[r²SCAN+SOC] orthorhombic Hf₂Ta₂TeSe (Imma) (remark: doubtful: it includes the strain energy of another functional's geometry): enthalpy of mixing ΔH_mix from the P4/nmm end members HfTaSe and HfTaTe = -3.201 meV atom⁻¹